Computed values

crystal & space group & theory & remark & total magnetic moment per atom [μ_B/atom] \\
\hline
Ti$_2$NbC$_3$ & Immm & r2SCAN & - & 0.00 \\
TaNbB2 & Amm2 & r2SCAN & - & 0.00 \\
Ba$_4$GaI$_3$ & P2/c & r2SCAN+rVV10 & - & 0.03 \\
YMoN$_3$ & Pna2$_1$ & r2SCAN+rVV10 & - & 0.00 \\
Pb$_2$Ti$_3$O$_8$ & C2/m & r2SCAN+rVV10 & - & 0.00 \\
Ca$_2$RhO$_3$ & Immm & r2SCAN & the magnetic order is undecided & 0.17 \\
V$_4$C$_3$ & Cmmm & r2SCAN & - & 0.00 \\
Ba$_3$SeO$_6$ & R$\bar{3}$ & r2SCANh & - & 0.00 \\
Ba2CaBi2 & Pnma & r2SCAN & - & 0.00 \\
Tb$_4$Zn$_3$Al & Pmmm & r2SCAN & 4f moments left out & 0.00 \\
MgV$_4$Ru$_5$ & P4/mmm & r2SCAN & the magnetic order is undecided & 0.15 \\
CuMg$_2$InSe$_4$ & Pmn2$_1$ & HSE06 & - & 0.00 \\
potassium dititanate & C2/m & HSE06 & - & 0.00 \\
Y$_4$As$_3$S & I4/mmm & r2SCAN+rVV10 & - & 0.00 \\
Sr$_2$CuO$_2$Br & R$\bar{3}$m & r2SCAN+U+rVV10 & - & 0.00 \\
CaC$_6$ & R$\bar{3}$m & r2SCAN & - & 0.00 \\
HfSi2O6 & C2/c & PBEsol & - & 0.00 \\
Fe$_5$Ni$_4$ & I4/mmm & r2SCAN & - & 1.89 \\
barium yttrium oxide & Pnma & r2SCAN & - & 0.00 \\
MgTaRu$_2$ & Fm$\bar{3}$m & r2SCAN & - & 0.00 \\
Li$_{11}$TiSb$_5$ & Cm & r2SCAN & - & 0.00 \\
La2CoO4 & P42/ncm & r2SCAN+U & - & 0.00 \\
kyawthuite (bismuth antimonate) & - & HSE06 & - & 0.00 \\
CuInCl$_4$ & P$\bar{4}$2c & r2SCAN+rVV10 & - & 0.00 \\
AlB$_2$BiO$_6$ & #148 & PBE0 & - & 0.00 \\
Gd$_3$AlS$_6$ & Cmc2$_1$ & r2SCAN & the magnetic order is undecided & 0.00 \\
Pd$_2$ThO$_4$ & I4$_1$/a & r2SCAN & - & 0.00 \\
PtCuGa$_4$ & P4/mmm & PBEsol & - & 0.00 \\
PbMgF$_4$ & Cmc2$_1$ & PBE0 & - & 0.00 \\
Sn$_3$MoO$_6$ & C2/c & r2SCAN+rVV10 & - & 0.00 \\
SrIrP & P213 & r2SCAN & - & 0.00 \\
bismuth-II & - & r2SCAN+rVV10 & - & 0.00 \\